Computed values

Task: estimate the r2SCAN meta-GGA result for Mg2In8Bi (P4/mmm).
Answer: electrons per atom (filled shells, Bi 6p) 3.0 and band centre from the Fermi level (filled shells, Bi 6p) -2.78 eV

Q: What does r2SCAN meta-GGA give for Y2MgAu2 (P4/mbm)?
A: The reflectance (450 nm) is 53 %, the reflectance (550 nm) is 52 %, the reflectance (633 nm) is 58 % and the reflectance (650 nm) is 62 %.

Task: estimate the r2SCAN meta-GGA result for BaPd2Al (P6_3/mmc).
Answer: resistivity times mean free path along worst axis 58.3 ×10⁻¹⁶ Ω m²

Task: estimate the r2SCAN+rVV10 result for C22H18N2O4 (P-1).
Answer: calculated least direct gap 3.02 eV

Task: estimate the r2SCAN meta-GGA result for CaSn(PO4)2 (P-3).
Answer: hole mass (in the ab plane) 5.0 m_e and hole mass (along c) 2.6 m_e

Task: estimate the r2SCAN meta-GGA result for Cu10Zn (C2/m).
Answer: resistivity times mean free path along worst axis 7.68 ×10⁻¹⁶ Ω m²

Q: What does HSE06 hybrid DFT give for Y3AlTe6 (Cmc21)?
A: The calculated band gap is 1.69 eV.

Q: What does r2SCAN meta-GGA give for Sr2Cu4GaSn3 (P-4m2)?
A: The resistivity times mean free path along worst axis is 17.9 ×10⁻¹⁶ Ω m².